First-principles data

| Compound | Symmetry | Case | Theory | Remark | A_dip(¹⁸¹Ta) (A∥ = A_iso + 2A_dip) [MHz] |
|---|---|---|---|---|---|
| monoclinic zirconium(IV) oxide | - | Sc_Zr–Ta_Zr center, charge +1, spin 1/2, about C1 symmetry, nucleus: Ta with 7 O at 1.94 to 2.22 Å, part of the defect, 4.83 Å from the atom with the most spin | PBEsol on HSE06 geometries | transition-metal guests' couplings missed their lab check; the isotropic part lacks core polarization | 0.07 |
| zinc-blende SiGe | F-43m | Ta on Si's site, an ordered alloy, charge 0, spin 1/2, about D2d symmetry, nucleus: Ta with 4 Ge at 2.53 Å, part of the defect and with the most spin | DD-PBE0 on HSE06 geometries | transition-metal guests' couplings missed their lab check; the orbital term is left out, and may be large; the isotropic part lacks core polarization | -44.9 |